Calculations on CeCo₂Cl₈ in #15 with r2SCAN+U+rVV10 yield a T_MFA of 13 K, an asymptotic Curie temperature of 6.4 K, a magnon bandwidth W of 4.1 meV and a maximum magnon propagation speed of 0.52 km/s.